compound & symmetry & system & theory & result \\
\hline
ZrTiSi & P4/nmm & - & PBEsol+DMFT & computed band gap 0.00 eV \\
Hf₂NbMo₃ & R3̄m & +1% biaxial strain in the (0001) plane & PBEsol+D3(BJ) & density of states within about 0.2 eV of the Fermi level 0.584 states/eV per atom; energy relative to the unstrained cell 3.652 meV/atom; mean in-plane stress, positive in tension 3.329 GPa \\